Computed values

Formula	System	Method	Remark	Result
Nb_2 supported on CH3-passivated Si(111), every top-layer Si atom capped by a single CH3	minimum-energy configuration found, non-reacted with the surface	GGA-PBEsol	the same calculation in r2SCAN+rVV10 missed its lab check; rests on an intact structure that is metastable against reacting with the surface	formation energy per atom relative to the bulk metal 4.76 eV
Fe_4 cluster adsorbed on a freestanding MoS2 monolayer with a top-side S vacancy concentration of 1/16	minimum-energy configuration found, non-reacted with the surface	GGA-PBEsol	the same calculation in r2SCAN+rVV10 missed its lab check; rests on an intact structure that is metastable against reacting with the surface	formation energy per atom relative to the bulk metal 1.49 eV; average binding energy per atom of the supported cluster, free-atom reference (positive = bound) 4.16 eV
a 2-atom Re cluster on monolayer MoTe2	lowest form found, unreacted with the surface	r2SCAN+rVV10	this method missed its lab check; rests on an intact structure that is metastable against reacting with the surface	formation energy per atom relative to the bulk metal 5.11 eV; average binding energy per atom of the supported cluster, free-atom reference (positive = bound) 2.85 eV
cluster of 2 Pd atoms on Rh(111)	minimum-energy configuration found, non-reacted with the surface	RPBE	the same calculation in r2SCAN+rVV10 missed its lab check; this method wrongly makes the bulk metal magnetic	formation energy per atom relative to the bulk metal 0.31 eV